Calculated properties

compound; system; theory; remark; relative energy vs. surface H [eV]
subsurface interstitial H under the Mo(111) surface; the most weakly bound atom of an adsorbed layer of 15.5 H atoms/nm² (8 per cell), with the others left on the surface, most stable site 2.15 to 4.3 Å deep; rev-vdW-DF2; this method missed its lab check on pure metals; 0.81
interstitial H in the subsurface region of the Si-terminated C49 TiSi2(021) surface; axes a < c < b, the most weakly bound atom of an adsorbed layer of 9.8 H atoms/nm² (8 per cell), with the others left on the surface, most stable site up to 2.37 Å deep; r²SCAN+rVV10 on rescaled rev-vdW-DF2 geometries; "the same calculation in rev-vdW-DF2 missed its lab check on pure metals; the real surface would probably be partly covered by its own adatoms; metastable, as a structure with another adatom moved lies lower"; 1.07